First-principles data

According to r2SCAN, Ti2CoAl [R3m] (remark: doubtful) has a minimum optical phonon frequency ω_min at the Γ point (imaginary modes negative) of 92.77 cm^-1.

At the PBEsol level, Ba2SrS3 [P-3m1] shows a minimum optical phonon frequency ω_min at the Γ point (imaginary modes negative) of 67.13 cm^-1.

According to PET-OMat-S (machine-learned potential), Y3GeTe2 [Immm] has a minimum optical phonon frequency ω_min at the Γ point (imaginary modes negative) of 55.05 cm^-1.

According to SevenNet-l3i5 (machine-learned potential), BaIr2PdGa4 [R-3m] has a minimum optical phonon frequency ω_min at the Γ point (imaginary modes negative) of 53.96 cm^-1.

At the MACE-MPA-0 (machine-learned potential) level, ZrTi2VN4 [R-3m] shows a minimum optical phonon frequency ω_min at the Γ point (imaginary modes negative) of 101.1 cm^-1.

At the PET-OMat-S (machine-learned potential) level, SrCa5Zn4 [P4/mmm] shows a minimum optical phonon frequency ω_min at the Γ point (imaginary modes negative) of 36.37 cm^-1.

At the PET-OMAD-S (machine-learned potential) level, Ba2PdSn6 [P-3m1] shows a minimum optical phonon frequency ω_min at the Γ point (imaginary modes negative) of 30.16 cm^-1.

At the SevenNet-0 (machine-learned potential) level, NbV2C2 [R-3m] shows a minimum optical phonon frequency ω_min at the Γ point (imaginary modes negative) of 153.0 cm^-1.

At the PBEsol level, Pd5Zn2Al [I4/mmm] shows a minimum optical phonon frequency ω_min at the Γ point (imaginary modes negative) of 108.2 cm^-1.

At the PBEsol level, Zr6C5 [C2/m] shows a minimum optical phonon frequency ω_min at the Γ point (imaginary modes negative) of 185.1 cm^-1.

According to PBEsol, Fr5Br2I3 [C2/m] has a minimum optical phonon frequency ω_min at the Γ point (imaginary modes negative) of 22.02 cm^-1.

At the MACE-MPA-0 (machine-learned potential) level, Mg2PtSn [P4/mmm] shows a minimum optical phonon frequency ω_min at the Γ point (imaginary modes negative) of 49.90 cm^-1.

At the MACE-MPA-0 (machine-learned potential) level, Mg2RhAu [P4/mmm] shows a minimum optical phonon frequency ω_min at the Γ point (imaginary modes negative) of 89.65 cm^-1.

According to PET-OMat-S (machine-learned potential), Rb2NiH4 [I4/mmm] has a minimum optical phonon frequency ω_min at the Γ point (imaginary modes negative) of 66.31 cm^-1.

At the PET-OMat-S (machine-learned potential) level, RhCo4 [R-3m] shows a minimum optical phonon frequency ω_min at the Γ point (imaginary modes negative) of 81.32 cm^-1.

According to MACE-MPA-0 (machine-learned potential), Zr5Ru4Ni [P4/mmm] has a minimum optical phonon frequency ω_min at the Γ point (imaginary modes negative) of 43.75 cm^-1.